Computed values

zinc-blende gallium antimonide (F$\bar{4}$3m), (V$_{\mathrm{Sb}}$–Si$_{\mathrm{Sb}}$) defect complex, charge +2, Cs symmetry / r2SCAN / mean bond length d_Si–Ga from the defect Si to its 4 nearest Ga atoms (64-atom host supercell, 1×1×1 k-mesh) 2.419 Å / net integrated spin magnetization 0 μ_B